First-principles data

At the r²SCAN level, FeCoGa2 in I4/mmm shows an average atomic basin volume of iron from Bader analysis of 11.8 Å³, an average atomic basin volume of cobalt from Bader analysis of 12.4 Å³ and an average atomic basin volume of gallium from Bader analysis of 12.3 Å³.
At the r2SCAN+rVV10 level, monoclinic C$_6$H$_{11}$NO$_3$S in No. 5 shows an average atomic basin volume of carbon from Bader analysis of 7.3 Å³, an average atomic basin volume of hydrogen from Bader analysis of 5.8 Å³, an average atomic basin volume of oxygen from Bader analysis of 15.9 Å³, an average atomic basin volume of nitrogen from Bader analysis of 13.8 Å³ and an average atomic basin volume of sulfur from Bader analysis of 28.8 Å³.